HSE06+BSE run on Ruddlesden-Popper rubidium tetrachlorocadmate finished: binding energy of the lowest direct exciton = 0.857 eV, energy of the lowest bright exciton = 4.112 eV, refractive index at 589 nm with excitons = 1.822
DD-PBE0 run on Na2CaGeCl6 in No. 146, -2.25% biaxial strain parallel to (0001), zero out-of-plane strain finished: calculated smallest direct gap = 6.274 eV
DFT (LDA) run on TaW in Pmm2 finished: formation energy = 0.08 eV/atom
vdW-DF3-opt2 run on B2NP in No. 115 (remark: without LO-TO splitting) finished: highest zone-center phonon frequency = 902 cm-1
DFT-HSE06 run on Mg3PCl3 in No. 6 finished: calculated smallest direct gap = 2.849 eV, shear modulus (Hill average) = 9.11 GPa, Young's modulus (Hill average) = 23.90 GPa, Poisson's ratio (Hill average) = 0.311, longitudinal speed of sound in a polycrystal = 4.305 km/s, transverse speed of sound in a polycrystal = 2.253 km/s
GFN1-xTB (tight binding) run on GeSi5C2 in No. 38, pressurized to 3 GPa finished: volume = 16.1 Å³/atom
HSE06+D3(BJ) run on Ge2SSe3 in Cm, -1.2% biaxial strain in the (001) plane finished: volume = 26.3 Å³/atom
revM11 run on AlBNAs in No. 160 finished: calculated band gap = 5.57 eV
PET-OMat-S (machine-learned potential) run on NiCo4Pd in No. 10 finished: volume = 11.7 Å³/atom
MGGAC run on Zr2TiMo3N6 in No. 149 finished: density of states within about 0.4 eV of the Fermi level = 0.332 states/eV per atom
DFT-PBEsol run on Rb2K2CdSb2 in R-3m (remark: doubtful) finished: static dielectric constant = 8.9
DFT-PBEsol run on Yb4AgPt3Sb4 in P-43m finished: shear modulus (Hill average) = 36.61 GPa, Young's modulus (Hill average) = 96.34 GPa, highest zone-centre vibration of the computed cell = 155.7 cm⁻¹, energy of mixing from YbPtSb and YbAgSb in the F-43m structure = -6.833 meV/atom, Poisson's ratio (Hill average) = 0.316, longitudinal speed of sound in a polycrystal = 3.511 km/s